First-principles data

crystal, space group, system, functional, remark, result
Zr₇TaAu₂C₄As₂, "Cm, monoclinic", close pair, GGA-PBEsol, -, density of states N(E) averaged over approximately EF ± 0.4 eV 0.524 states/eV per atom
PuGa3, P63/mmc, "Al substituting for Ga, 1 in 18", DFT-LDA, not the ground state, density of states N(E) averaged over approximately EF ± 0.4 eV 1.818 states/eV per atom; spin polarization near EF 75.69 %; total spin magnetic moment of the cell 31.68 μ_B; maximum atom-resolved spin moment 4.782 μ_B
Li₂PbGeS₂Se₂, "P2, monoclinic", -, PET-OMat-S (machine-learned potential), -, formation energy from the elements -0.8 eV atom⁻¹
V₂CrMn, "Fm-3m, cubic", -, GGA-PBEsol, -, density of states N(E) averaged over approximately EF ± 0.4 eV 0.635 states/eV per atom
Ni₆Co₅Al, "Immm, orthorhombic", -, GGA-PBEsol, -, net magnetization 0.9 μ_B/atom
YPtPdIn, "F-43m, cubic", "copper dopant on a platinum site, 1 in 8", HSE12s, -, density of states N(E) averaged over approximately EF ± 0.4 eV 0.404 states/eV per atom
HfTeSe₄, -, "sulfur dopant on a selenium site (next to 2 Hf and 1 Te) in a sheet, 1 in 24", HISS, -, calculated widest DOS gap near the Fermi level EF 1.626 eV; calculated energy gap between occupied and unoccupied states 1.626 eV
Ti₃InAl₂(110), "P4/mmm, tetragonal", 8.1 Å film, vdW-DF3-opt1, -, vacuum work function 4.2 eV
rocksalt InSe, "Fm-3m, cubic", "sodium dopant on an indium site, 1 in 16", OFR2, -, density of states N(E) averaged over approximately EF ± 0.4 eV 0.414 states/eV per atom
NbFeSe₂, "P2₁/c, monoclinic", -, r2SCAN+D3(BJ), -, density of states N(E) averaged over approximately EF ± 0.4 eV 0.369 states/eV per atom; spin polarization near EF -14.24 %; maximum atom-resolved spin moment 2.568 μ_B
TaMoN, "P4/nmm, tetragonal", "vanadium dopant on a tantalum site, 1 in 8", PET-MAD-S 1.6 (machine-learned potential), -, substitution energy 0.3 eV
SrPdCuGe₂(100), "I-4m2, tetragonal", 8.6 Å film, r2SCAN meta-GGA, -, vacuum work function 3.9 eV